Calculated properties

amorphous indium zinc oxide with an atomic In:Zn ratio of 1:1, Zn atom (bonded to 4 O; 2.74 Å from the defect) at interstitial H (charge -1; as a hydroxyl; nearest metals Zn at 2.3 Å, In at 2.5 Å, Zn at 2.5 Å, Zn at 2.7 Å and In at 3.0 Å) by HSE06 on r2SCAN geometries (remark: such values missed their lab check; a learned potential made the glass; it may ionize in a larger cell; metals trap two of the electrons, and in HSE06 such forms are almost never as stable as charge +1; includes a lasting rearrangement of the glass) → C_Q(⁶⁷Zn) 29.1 MHz
adsorbed CH4 on clean TiC(100), adsorbed as the whole molecule, 0.82 per square nanometre by vdW-DF2 (remark: the same calculation in r2SCAN+rVV10 missed its lab check) → E_ads (negative for stable adsorption) -0.14 eV